We ran LC-ωPBE + transition-state theory with a kT/h prefactor on a dangling bond of C3≡Si• type near the SiO2 interface with both polar faces of 4H-SiC (model 2) (0.7 Å into the 4H-SiC from interface 1, the Si face, (0001), of 4H-SiC against SiO2, total charge 0, reaction: Si• + H2 → Si-H + H) (remark: one path at one site in one model; the same calculation in HSE06 missed its lab check) and found that its decadic logarithm of the forward rate constant in 1/s, corrected for zero-point energy, at 125 °C is 7.7 and its decadic logarithm of the forward rate constant in 1/s, corrected for zero-point energy, at 400 °C is 10.1. We ran HISS + transition-state theory with a kT/h prefactor on regular gallium-oxygen bond near the interface of amorphous Al2O3 on amorphous InGa3Zn2O8 (1.3 Å into the amorphous Al2O3 from interface 1, total charge 0, reaction: among the atoms of Ga-O + H2, a step that breaks H-H and forms O-H and Al-H) (remark: one path at one site in one model; a more direct path may be much lower; a higher saddle may be missing; not checked against measurements) and found that its decadic logarithm of the forward rate constant in 1/s, corrected for zero-point energy, at 125 °C is -5.7, its decadic logarithm of the forward rate constant in 1/s, corrected for zero-point energy, at 400 °C is 2.1, its log10 kr (s⁻¹, ZPE-corrected, T = 125 °C) is 7.1 and its log10 kr (s⁻¹, ZPE-corrected, T = 400 °C) is 9.7. When a near-interface N dangling bond with two N-Si back bonds in a nitrided-SiO2/Si(110) stack (0.3 Å into the amorphous SiO2 from interface 2, total charge 0, reaction: N-H → bare N + H in a nearby bond) is calculated with HSE06 + transition-state theory with a kT/h prefactor (remark: one path at one site in one model; not checked against measurements), the decadic logarithm of the forward rate constant in 1/s, corrected for zero-point energy, at 125 °C is -25.2, the decadic logarithm of the forward rate constant in 1/s, corrected for zero-point energy, at 400 °C is -9.4, the log10 kr (s⁻¹, ZPE-corrected, T = 125 °C) is 1.0 and the log10 kr (s⁻¹, ZPE-corrected, T = 400 °C) is 6.1. We ran HSE06 + transition-state theory with a kT/h prefactor on a regular Ge-Ge bond near the Ge(001)/GeO2 interface (nitrided GeO2) (1.1 Å into the Ge from interface 2, total charge 0, reaction: among the atoms of Ge-Ge + HF, a step that breaks Ge-Ge and F-H and forms Ge-H, Ge-H and Ge-F) (remark: one path at one site in one model; a more direct path may be much lower; not checked against measurements) and found that its decadic logarithm of the forward rate constant in 1/s, corrected for zero-point energy, at 125 °C is -9.4, its decadic logarithm of the forward rate constant in 1/s, corrected for zero-point energy, at 400 °C is 0.0, its log10 kr (s⁻¹, ZPE-corrected, T = 125 °C) is -0.8 and its log10 kr (s⁻¹, ZPE-corrected, T = 400 °C) is 5.1. We ran HSE06 + transition-state theory with a kT/h prefactor on an O vacancy near the interface of monoclinic HfO2(001) on amorphous SiO2 (0.6 Å into the amorphous SiO2 from interface 1, total charge +1, reaction: H in the O vacancy → the vacancy + H on a nearby anion) (remark: one path at one site in one model; not checked against measurements) and found that its decadic logarithm of the forward rate constant in 1/s, corrected for zero-point energy, at 125 °C is -13.5, its decadic logarithm of the forward rate constant in 1/s, corrected for zero-point energy, at 400 °C is -2.5, its log10 kr (s⁻¹, ZPE-corrected, T = 125 °C) is 3.3 and its log10 kr (s⁻¹, ZPE-corrected, T = 400 °C) is 7.5. We ran HSE06 + transition-state theory with a kT/h prefactor on a Ga dangling bond with two As and one O back-bond near the Al2O3/Ga-terminated GaAs(001) interface (0.8 Å into the GaAs from interface 1, the upper cation-terminated (001) face of GaAs against Al2O3, total charge +1, reaction: Ga-H + H on an anion → bare Ga + H2) (remark: one path at one site in one model; not checked against measurements) and found that its decadic logarithm of the forward rate constant in 1/s, corrected for zero-point energy, at 125 °C is 4.3 and its decadic logarithm of the forward rate constant in 1/s, corrected for zero-point energy, at 400 °C is 8.1. When regular silicon-oxygen bond near the interface of amorphous SiO2 on amorphous InGaZnO4 (0.4 Å into the amorphous InGaZnO4 from interface 1, total charge 0, reaction: Si-O + H2 → Si-H + H-O) is calculated with RPBE + transition-state theory with a kT/h prefactor (remark: one path at one site in one model; not checked against measurements), the decadic logarithm of the forward rate constant in 1/s, corrected for zero-point energy, at 125 °C is -6.9, the decadic logarithm of the forward rate constant in 1/s, corrected for zero-point energy, at 400 °C is 1.4, the log10 kr (s⁻¹, ZPE-corrected, T = 125 °C) is -6.1 and the log10 kr (s⁻¹, ZPE-corrected, T = 400 °C) is 1.9. When an N vacancy near the interface of SiO2 on the polar faces of GaN (5.9 Å into the GaN from interface 2, the N face, (000-1), of GaN against SiO2, total charge +2, reaction: H in the N vacancy → the vacancy + H on a nearby anion) is calculated with HSE06 + transition-state theory with a kT/h prefactor (remark: one path at one site in one model; not checked against measurements), the decadic logarithm of the forward rate constant in 1/s, corrected for zero-point energy, at 125 °C is -15.7, the decadic logarithm of the forward rate constant in 1/s, corrected for zero-point energy, at 400 °C is -3.8, the log10 kr (s⁻¹, ZPE-corrected, T = 125 °C) is -2.5 and the log10 kr (s⁻¹, ZPE-corrected, T = 400 °C) is 4.0.